We ran HSE06-D3(BJ)//r2SCAN+rVV10 on the etch step (*Si)GeH(OH)2 → *Si(OH) + GeH(OH)(g) (GeH(OH) leaving) on (111)-oriented silicon in which every top surface atom carries one H atom (A_cell = 1.15 nm²) (remark: its k-points omit Γ, so the gap may be too wide) and found that its computed band gap of the thin slab before the reaction step, including surface states is 1.85 eV, its highest occupied level of the slab relative to the vacuum level before reaction is -5.38 eV, its LUMO level of the slab before the etch step (E_vac = 0) is -3.52 eV, its computed thin-slab band gap including surface states at the transition state is 1.83 eV, its computed electronic gap of the thin product slab (surface states included, no gas-phase products present) is 1.84 eV and its E_HOMO − E_vac of the slab (after the step, any gaseous product desorbed) is -5.23 eV.
When the elementary step Co(CH2CHCH2)(CO)2* → Co(CH2CHCH2)(CO)* + CO* on CoSi(100) with mixed Co/Si termination is calculated with harmonic transition-state theory on RPBE//rev-vdW-DF2 (remark: the barrier may be too low, as DFT didn't follow the whole path), the log10(k1/s⁻¹), forward step, T = 200 °C is 11.5, the log10(k1/s⁻¹), forward step, T = 300 °C is 11.7, the log10(k1/s⁻¹), forward step, T = 400 °C is 11.9 and the lg(k_rev/s⁻¹) at 300 °C, site-normalised, unit coverages is 5.2.
When the gas-phase dissociative ionization e⁻ + AlBr3(OMe2) → AlBr3 + Me2O⁺ + 2 e⁻ is calculated with B2GP-PLYP-D3(BJ)//ωB97X-D3(BJ) (remark: not checked against measurements), the thermochemical reaction threshold ΔE(0 K) is 11.20 eV.
When wz-AlN with Hf and compensating vacancies on 6.25% and 2.08% of the cation lattice sites, respectively (film orientation (0001), -1% biaxial strain, single quasi-random Al44Hf3N48 supercell, mono-domain) is calculated with r2SCAN+rVV10 (remark: this method missed its lab check), the out-of-plane d33,f of a substrate-clamped film is 4.17 pm/V.